## Ga2CoMn (P4/mmm, no. 123), neutral vacant Mn site, 32-atom simulation cell, with respect to the elemental phases
SevenNet-l3i5 (machine-learned potential) results
formation energy E_f: 0.33 eV

## Ta2Nb2CrN5 (I4mm), (110) surface, 4.3 Å film
r2SCAN results
remark: not the ground state
average nearest-neighbor distance: 2.135 Å
film thickness measured between the outermost atomic centers: 2.675 Å
minimum atomic pair distance r_min: 2.094 Å

## AgCu2PSe4 (I-42m), (100) surface, 5.7 Å film
r2SCAN results
average nearest-neighbor distance: 2.281 Å
film thickness measured between the outermost atomic centers: 5.624 Å
minimum atomic pair distance r_min: 2.166 Å

## NpB12 (Fm-3m, no. 225)
r2SCAN results
net spin moment: 0.29 Bohr magnetons per atom

## Al3La9N2 (P-3m1, no. 164), Ga-for-Al substitution (site 2 of 2), site fraction 1/6
r²SCAN+SOC results
electronic DOS in a window of about ±0.4 eV centered on the Fermi energy: 0.807 states/eV per atom

## B3 BeTe, Si-for-Te substitution, site fraction 1/27
r2SCAN results
remark: doubtful
energy of substitution: 3.93 eV

## Li3LaAt6 (C2), neutral At vacancy (site 3 of 3), 30-atom cell
r2SCAN results
total magnetic moment per cell: 1 μB
highest spin moment of any atom: 0.314 μB

## Cd2Pb4S3Se3 (C2/m, no. 12), (010)-oriented surface, 6.2 Å thick film
HISS+SOC results
E_vac − E_CBM: 4.74 eV

## Zr3HfS6 (C2/m, no. 12), (010)-oriented surface, 21.3 Å thick film
r2SCAN results
calculated bandgap energy: 0.00 eV

## Ni5Pt2Fe2, (100) slab, slab thickness of about 12 Å, indexed in the ordered cell, Ni atoms nearest the surface replaced with Co
PBEsol results
calculated bandgap energy: 0.00 eV

## Ga5AgMg4 (P4/mmm, no. 123), (101)-oriented surface, 8.9 Å thick film
PBEsol results
electronic DOS in a window of about ±0.2 eV centered on the Fermi energy: 0.396 states/eV per atom

## Pd6FeMg (P4/mmm, no. 123)
r2SCAN results
electronic DOS in a window of about ±0.4 eV centered on the Fermi energy: 0.740 states/eV per atom
DOS spin polarization near E_F: -21.73 %
highest spin moment of any atom: 3.542 μB

## InGaSTe (P-6m2), As substituting for Te, 1 in 8
TM results
calculated occupied-unoccupied gap: 0.000 eV

## FeBa2Ge2O7 (P-42_1m, no. 113), neutral vacant Ba site, supercell of 48 atoms
HISS results
calculated largest eigenvalue gap in the neighborhood of the Fermi level: 1.229 eV
calculated occupied-unoccupied gap: 1.065 eV
total magnetic moment per cell: 18 μB
highest spin moment of any atom: 4.132 μB

## In4Al19GeAs4Sb20 (P3m1)
HSE06 results
calculated largest eigenvalue gap in the neighborhood of the Fermi level: 0.352 eV
calculated occupied-unoccupied gap: 0.000 eV

## Al2SbP (P-4m2, no. 115)
PET-MAD-S 1.6 (machine-learned potential) results
cell volume per atom: 24.7 A^3/atom

## HfPt2 (I4/mmm), (110) surface, 12.1 Å film
PBEsol results
surface energy γ: 1.62 J/m²

## alpha-As2Te3, Fe-for-Te substitution (site 3 of 3), site fraction 1/18
r²SCAN+rVV10 results
energy of substitution: 2.19 eV

## FeTaAs (Pnma, no. 62), Mo-for-Ta substitution, site fraction 1/8
LDA results
remark: doubtful: it includes the strain energy of another functional's geometry
energy of substitution: 0.81 eV

## Al3Ir2La (Cmcm, no. 63)
HSE06 results
calculated bandgap energy: 0.00 eV

## Ta5Au (Cmmm), (100) surface, 3.4 Å film
HISS results
calculated bandgap energy: 0.00 eV

## In2Pt (Fm-3m, no. 225), Si-for-In substitution, site fraction 1/16
BLYP results
remark: doubtful: it includes the strain energy of another functional's geometry
energy of substitution: 0.55 eV

## SnMg4GeO8 (F-43m, no. 216)
rigid-ion Morse (force field) results
bulk modulus B: 152 GPa

## λ-MnO2, Cr-for-Mn substitution, site fraction 1/8
r2SCAN results
remark: not the ground state
cell length a: 8.051 Å
average nearest-neighbor distance at the 6-coordinate dopant site: 1.915 Å
relative change in mean atomic volume: 0.685 %

## Ti4La3O12 (Amm2, no. 38), neutral vacant La site (site 1 of 3), 38-atom simulation cell, with respect to the elemental phases
SevenNet-l3i5 (machine-learned potential) results
formation energy E_f: 6.43 eV

## In4Ni4Co4ZrHf3 (P-43m, no. 215)
BEEF-vdW results
net spin moment: 0.23 Bohr magnetons per atom

## rock-salt SrS, (001)-oriented surface, 17.9 Å thick film
HSE06 results
E_vac − E_CBM: 1.68 eV

## Bi2InTi5 (C2/c, no. 15)
LDA results
electronic DOS in a window of about ±0.4 eV centered on the Fermi energy: 1.080 states/eV per atom

## Mg2PdSn2, (101) film, about 9 Å thick (on the ordered crystal's own axes), with Zn for the outermost Mg
optB88-vdW results
workfunction: 4.23 eV

## Bi4TiHf3 (Pmmn, no. 59), 2D sheet, N = 2 layers
LDA results
remark: doubtful
electronic DOS in a window of about ±0.2 eV centered on the Fermi energy: 0.646 states/eV per atom

## MgGeAs2 (I-42d, no. 122), Ag-for-Mg substitution, site fraction 1/10
PBEsol results
energy of substitution: 1.65 eV

## ZrSe2Cl2, F-for-Cl substitution in a sheet, 25% F substitution
r2SCAN results
remark: doubtful
E_vac − E_CBM: 4.25 eV